First-principles data

A surface Mo atom (bonded to O and 10 Mo, and to O of the adsorbate; 1.0 Å below the adsorbate-free surface's top heavy atom) beside intact adsorbed CO2 on Mo(110)-(2×1)-O (θ = 1/2, 3-fold hollow sites) (surface coverage 0.89 nm⁻²) was studied in PBEsol ΔSCF on r²SCAN+rVV10 geometries, where its Mo 3d5/2 core-level binding energy (CLBE, Fermi-level reference, aligned to one measured peak) equals 228.25 eV and its ΔBE(Mo 3d5/2) vs. the substrate peak equals 0.36 eV.

A Mo atom (bonded to O and 4 Cl, and to Si and Ni of the surface) of intact adsorbed MoOCl4 on clean (010) face of orthorhombic NiSi (Pnma, shortest axis b) (surface coverage 0.89 nm⁻²) was studied in RPBE ΔSCF on r²SCAN+rVV10 geometries (remark: its lab check passed, but had no case like this; the thin slab distorts; the surface is metastable, as it has a lower form; its calibration, in a metal, may not carry over; at best metastable, as a reacted form is lower; less sure for a transition metal in a compound), where its Mo 3d5/2 core-level binding energy (CLBE, Fermi-level reference, aligned to one measured peak) equals 228.80 eV.

A Mo atom (in C8H19MoN2O; bonded to 2 N and O, and to O of the surface) of the adsorbed product of the step O-Mo(NtBu)2(NMe2)* + H2O → O-Mo(NtBu)2(OH)* + HNMe2 (earlier: Mo(NtBu)2(NMe2)2 binds at O-H and loses NMe2 as HNMe2) on silanol-terminated SiO$_2$ (α-cristobalite, (101) face) with 4.9 single ≡Si–OH sites per nm² (surface coverage 0.61 nm⁻²) was studied in r²SCAN ΔSCF on r²SCAN+rVV10 geometries (remark: its lab check passed, but had no case like this; its calibration, in a metal, may not carry over; the product may have lower forms; less sure for a transition metal in a compound), where its Mo 3d5/2 binding energy (referenced to the vacuum level of the adsorbate-free surface, calibrated to one measured line) equals 236.79 eV.

A Mo atom (bonded to 10 Mo at 2.59 to 3.26 Å and 2 Hf at 2.96 to 3.55 Å; in the electrode's outer plane) in a stack of monoclinic HfO2(010) between Mo(110) electrodes was studied in r²SCAN ΔSCF (remark: atoms' shifts narrowly missed their lab check; one small model of the interface), where its Mo 3d5/2 core-electron binding energy (CEBE) from the Fermi level, with one-line calibration to experiment equals 227.78 eV and its Mo 3d core-level shift relative to the mean binding energy inside the electrode equals -0.36 eV.

A Mo atom (bonded to 2 O and 2 Cl, and to 2 O of the surface) of intact adsorbed MoO2Cl2 on amorphous InGaZnO$_4$ surface at a coverage of 6.9 OH per nm² (surface coverage 0.86 nm⁻²) was studied in r²SCAN ΔSCF on r²SCAN+rVV10 geometries (remark: its lab check passed, but had no case like this; one small patch, and a learned potential made the glass; the surface is metastable, as it has a lower form; partly dissociated, with a bond stretched by over 18%; its calibration, in a metal, may not carry over; at best metastable, as a reacted form is lower; a bond of the surface opens; less sure, as electrons probably drifted into a level that the hole pulls down; functionals disagree widely; less sure for a transition metal in a compound), where its Mo 3d5/2 binding energy (referenced to the vacuum level of the adsorbate-free surface, calibrated to one measured line) equals 237.15 eV.

A Mo atom (in C5MoO5; bonded to 5 C and O, and to 2 Co of the surface) of reacted Mo(CO)6 (split into C5MoO5 (on Co) and CO (on Co)) on bare Co(0001) (coverage 1.19 per nm²) was studied in RPBE ΔSCF on r²SCAN+rVV10 geometries (remark: its lab check passed, but had no case like this; its calibration, in a metal, may not carry over; other products may be lower; less sure for a transition metal in a compound), where its Mo 3d5/2 core-level binding energy (CLBE, Fermi-level reference, aligned to one measured peak) equals 227.79 eV.

A Mo atom (in Cl3MoO; bonded to O and 3 Cl, and to 2 W of the surface) of the adsorbed product of the step MoOCl4 → MoOCl3* + Cl* on clean W(110) (surface coverage 0.88 nm⁻²) was studied in r²SCAN ΔSCF on r²SCAN+rVV10 geometries (remark: its lab check passed, but had no case like this; not fully relaxed in its magnetic state; its calibration, in a metal, may not carry over; the product may have lower forms; less sure for a transition metal in a compound), where its Mo 3d5/2 core-level binding energy (CLBE, Fermi-level reference, aligned to one measured peak) equals 227.92 eV.

Within HSE06 ΔSCF on r²SCAN+rVV10 geometries, a Mo atom (in HMoO3; bonded to 3 O, and to 2 O of the surface) of the adsorbed product of the step O-MoO2Cl* + H2O → O-MoO2(OH)* + HCl (earlier: MoO2Cl2 binds at O-H and loses Cl as HCl) on hydroxylated monoclinic HfO2(-111), with 2.3 terminal OH and 2.3 bridging OH per nm² (coverage 0.76 per nm²) (remark: its lab check passed, but had no case like this; its calibration, in a metal, may not carry over; the product may have lower forms; less sure, as electrons probably drifted into a level that the hole pulls down; functionals disagree widely; less sure for a transition metal in a compound) is found to have a Mo 3d5/2 binding energy (referenced to the vacuum level of the adsorbate-free surface, calibrated to one measured line) of 238.80 eV.

Within r²SCAN ΔSCF on r²SCAN+rVV10 geometries, a Mo atom (in Cl3H3MoN2; bonded to N and 3 Cl, and to N of the surface) of the adsorbed product of the step N-MoCl4* + N2H4 → N-MoCl3(NHNH2)* + HCl (earlier: MoCl5 binds at N-H and loses Cl as HCl) on β-Si$_3$N$_4$(0001) (6.0 NH$_2$/nm², 6.0 NH/nm²) (surface coverage 0.67 nm⁻²) (remark: its lab check passed, but had no case like this; its calibration, in a metal, may not carry over; the product may have lower forms; about the mean of a spin-split line; functionals disagree widely; less sure for a transition metal in a compound) is found to have a Mo 3d5/2 binding energy (referenced to the vacuum level of the adsorbate-free surface, calibrated to one measured line) of 233.99 eV.

A surface Mo atom (bonded to 3 N; 2.2 Å below the surface's top heavy atom; one of 16 alike) of bare β-Mo2N(001) was studied in RPBE ΔSCF on r²SCAN+rVV10 geometries (remark: its lab check passed, but had no case like this; its calibration, in a metal, may not carry over), where its Mo 3d5/2 core-level binding energy (CLBE, Fermi-level reference, aligned to one measured peak) equals 228.08 eV.

A Mo atom (in F6Mo; bonded to 6 F, and to N and Ta of the surface) of reacted MoF6 (split into F5Mo (on N and Ta) and F (on Ta)) on clean c-TaN(100) with a distorted structure (surface coverage 0.65 nm⁻²) was studied in RPBE ΔSCF on r²SCAN+rVV10 geometries (remark: its lab check passed, but had no case like this; the thin slab distorts; the surface is metastable, as it has a lower form; the slab is probably too thin, so it may be 0.4 eV off; its calibration, in a metal, may not carry over; other products may be lower; less sure for a transition metal in a compound), where its Mo 3d5/2 core-level binding energy (CLBE, Fermi-level reference, aligned to one measured peak) equals 229.64 eV.